Simulation summary

| formula | symmetry | theory | result |
|---|---|---|---|
| As$_{22}$Ba$_{13}$Si$_6$Sn$_8$ | No. 121 | HSE06 | theoretical band gap 1.18 eV |
| Ca$_5$Pd$_2$ | No. 15 | r2SCAN | field gradient Vzz (Pd) 3.65 ×10²¹ V/m²; field gradient's asymmetry (Pd) 0.53; quadrupole coupling size (Pd) 58.2 MHz; highest NQR line (Pd) 16.6 MHz |
| Ba$_2$In$_4$Pd$_3$Sn | No. 115 | r2SCAN | permittivity at 633 nm (ε1) -11; permittivity at 633 nm (ε2) 14 |
| CuLa$_2$Si$_2$Zn | No. 187 | r2SCAN | resistivity times mean free path along worst axis 103 ×10⁻¹⁶ Ω m²; spin polarisation of current 13 % |